First-principles data

| compound | system | functional | remark | result |
|---|---|---|---|---|
| amorphous InGaZnO4 | O atom (bonded to 3 In and 1 Zn; 3.31 Å from the defect) at interstitial H (charge +1; as a hydroxyl; nearest metals In at 2.4 Å, In at 2.7 Å, Zn at 2.8 Å, Ga at 2.8 Å and In at 2.9 Å) | DFT (r2SCAN) | not checked against measurements; a learned potential made the glass; without the cell's charged background, about 0.2 eV higher per unit of positive charge; with the core hole its sign may differ | initial-state O 1s binding-energy shift (relative to its element's mean in the defect-free film) -0.03 eV; initial-state O 1s binding-energy shift (relative to the same atom without the defect) 0.14 eV |
| hydrogenated amorphous silicon carbonitride (a-SiCN:H, 21 at.% H, Si46N32C26H28 cell) | one NH3 molecule, at one cell's bottleneck, in a ring of 11 Si, 5 C and 6 N atoms, centred 1.79 Å from the nearest atom of the undisturbed glass, closest contact H to N 1.85 Å | transition-state theory on r²SCAN+rVV10 | not checked against measurements; the glass is a bond-switching model; for the intact gas, which may also react with the glass; uncertain by an order of magnitude or more; a real film may be far more permeable | log10 of the permeability in mol/(m s Pa) (that cell's, dilute gas, 200 °C) -20.4; log10 of the permeability in mol/(m s Pa) (that cell's, dilute gas, 400 °C) -18.8 |